C-terminated 3C-SiC(111) with 1/3 ML each of CN, F and P
functional: VASP (PBE)
energy change upon grafting: 0.624 eV per site
ionization potential (IP): 9.14 eV
electron affinity χ: 7.79 eV

+0.5%-strained Ge(111) with a mixed 2:1 Cl/H termination
functional: PBEsol
energy change upon grafting: -0.333 eV per site